First-principles data

We ran r2SCAN+rVV10 on an m-HfO₂ (101) slab in vacuum (P21/c, 8 cation layers) (with 3 H2O taken up on each face per 41 Å² cell) (remark: this method missed its lab check) and found that its surface energy (mean of both faces, relative to the crystal and free H2O at 0 K) is 0.08 J/m2 and its energy change from the bare film (per H2O taken up, negative if favorable) is -1.739 eV.
We ran r2SCAN+rVV10 on the reaction O-SiH(NMe2)2* + OH → O-SiH(NMe2)(OH)* + NMe2 (ligand's substitution by a radical; following O-H* + SiH(NMe2)3 → O-SiH(NMe2)2* + HNMe2; the grafted Si is bonded to one O of the surface) on α-cristobalite SiO₂(101) with a single-silanol surface concentration of 4.9 × 10¹⁴ cm⁻² (1.63 nm² cell) (remark: not checked against measurements; an electron probably moves, or a bond changes, on adsorption; the surface has already gained unpaired spins) and found that its adsorption energy before reaction (negative if bound) is -2.05 eV.